Computed values

Q: What does PBEsol give for NbRe (space group Cmmm)?
A: The calculated band gap is 0.00 eV.
Measurements on NbRe (phase not stated) find a band gap of 0 eV (a metal, no gap).